{"compound": "InAu2PdCo", "space_group": "P3m1", "system": "Mg_{In} center, site fraction 1/6", "method": "r2SCAN+rVV10", "substitution energy [eV]": -0.25}
{"compound": "Ti3NbO8", "space_group": "C2/m", "system": "Hf_{Ti} center (site 1 of 2), site fraction 1/12", "method": "DFT-HSE06", "remark": "doubtful: the cells may differ in a second way, such as a distortion that only some of them made, so their differences needn't come from the stated change", "substitution energy [eV]": -1.35}
{"compound": "B20 nickel monosilicide", "system": "Mn_{Si} center, site fraction 1/16", "method": "MACE-MPA-0 (machine-learned potential)", "substitution energy [eV]": -0.08}
{"compound": "GaBiO3", "space_group": "Pmc21", "system": "Ge_{Bi} center, site fraction 1/6", "method": "DFT-PBEsol", "substitution energy [eV]": 1.29}
{"compound": "Re3As7", "space_group": "Im-3m", "system": "Sn substituting for As (next to 1 As and 3 Re), 1 in 28", "method": "OFR2", "remark": "doubtful: it includes the strain energy of another functional's geometry", "substitution energy [eV]": -0.20}
{"compound": "SrVSi2O7", "space_group": "Cmcm", "system": "S substituting for O (site 4 of 4), 1 in 28", "method": "DFT-HSE06", "substitution energy [eV]": 3.89}
{"compound": "tetragonal barium titanate", "space_group": "P4mm", "system": "Y_{Ba} center, site fraction 1/8", "method": "rev-vdW-DF2", "remark": "doubtful: it includes the strain energy of another functional's geometry", "substitution energy [eV]": -0.36}
{"compound": "Cu3Nb4", "space_group": "Cmmm", "system": "Pt_{Cu} center, site fraction 1/12", "method": "DFT-r2SCAN", "substitution energy [eV]": -1.52}
{"compound": "YSi2", "space_group": "P6/mmm", "system": "Bi substituting for Si, 1 in 16", "method": "PET-OMat-S (machine-learned potential)", "substitution energy [eV]": 1.95}
{"compound": "zinc-blende gallium nitride", "space_group": "F-43m", "system": "Sc_{Ga} center, site fraction 1/16", "method": "BEEF-vdW", "substitution energy [eV]": -1.93}
{"compound": "Nb3Ir", "space_group": "Pm-3n", "system": "Au substituting for Nb, 1 in 24", "method": "DFT-r2SCAN", "remark": "doubtful", "substitution energy [eV]": 1.05}
{"compound": "Sn3ZnO4", "space_group": "Amm2", "system": "Sb substituting for Zn (site 1 of 2), 1 in 4", "method": "r2SCAN+rVV10", "substitution energy [eV]": 0.67}
{"compound": "SrBiO3", "space_group": "C2/c", "system": "Te substituting for Bi (site 2 of 2), 1 in 8", "method": "DFT-PBEsol", "substitution energy [eV]": -0.93}
{"compound": "GeSi5", "space_group": "Cc", "system": "B_{Si} center (site 3 of 5), site fraction 1/60", "method": "DFT-r2SCAN", "remark": "doubtful", "substitution energy [eV]": 0.76}
{"compound": "Sn4VS3Se7", "space_group": "P3m1", "system": "In_{Sn} center (site 2 of 4), site fraction 1/12", "method": "PET-OMat-S (machine-learned potential)", "remark": "doubtful: it includes the strain energy of another functional's geometry", "substitution energy [eV]": 0.36}
{"compound": "CuInSTe", "space_group": "Cc", "system": "Sb substituting for Te, 1 in 8", "method": "PBEsol+D3", "remark": "doubtful: it includes the strain energy of another functional's geometry", "substitution energy [eV]": 0.94}